First-principles data

rock-salt ScN(001) surface (space group Fm-3m), 9.0 Å thick layer by DFT (PBEsol) (remark: doubtful: it includes the strain energy of another functional's geometry) → surface energy 1.4 J/m2
monoclinic NiCu₅(100) surface (space group C2/m), 8.2 Å thick layer by optB88-vdW → surface energy 1.6 J/m2
Cu3Sn (space group P63/mmc), (0001) surface, 4.3 Å film by WC (remark: doubtful: it includes the strain energy of another functional's geometry) → surface energy 1.1 J/m2
monoclinic ordered Mg₀.₆Zn₀.₄O(100) surface (space group C2/m), 17.5 Å thick layer by PBE+D3 (remark: doubtful: it includes the strain energy of another functional's geometry) → surface energy 2.9 J/m2